r²SCAN+rVV10 gives a Si₂Ge≡Ge• centre near the SiO2/relaxed Si0.5Ge0.5(001) interface (1.4 Å into the Si0.5Ge0.5 from interface 1, total charge 0, reaction: Ge• + H2O → Ge-OH + H) (remark: one path at one site in one model; the released atom ends up bonded, not free; more than one step, with one saddle converged; not checked against measurements) a ΔE‡ (forward) of 1.57 eV and a reverse barrier of 0.84 eV.

HISS gives a near-interface Ge dangling bond with two O and one Ge back-bonds at GeO2 on Ge(001) (model 2) (1.1 Å into the amorphous GeO2 from interface 1, total charge 0, reaction: Ge-H → bare Ge + H on a nearby anion) (remark: one path at one site in one model; an end point may not be fully relaxed; not checked against measurements) a ΔE‡ (forward) of 1.36 eV.